C [Fd-3m, #227], pair made of a substitutional O atom and a substitutional N atom, charge 0, spin 1/2, about Cs symmetry, nucleus: C with 4 C at 1.47 to 1.55 Å, 1.47 Å from the atom with the most spin, mean of 2 alike | DD-PBE0 on HSE06 geometries | isotropic ¹³C hyperfine coupling a: -27.4 MHz | axial ¹³C hyperfine coupling b (A∥ = a + 2b): 1.16 MHz | net spin on the atom (in its Voronoi cell): -0.002 electrons